Simulation summary

Task: estimate the r2SCAN+rVV10 with HSE06 band edges result for a KTbS2(0001)/HfS2(0001) junction, fit 2 (remark: 4f levels left out).
Answer: valence band offset ΔE_v (positive if lower in the substrate) 1.26 eV and conduction band offset ΔE_c (positive if lower in the substrate) 2.56 eV

Q: What does r2SCAN+rVV10 give for V3Sn(110)/bcc W(110), fit 3?
A: The ideal work of separation is 5.96 J m⁻², the shortest nearest-neighbor distance across the interface is 2.48 Å and the Φ(film) − Φ(substrate) is -1.19 eV.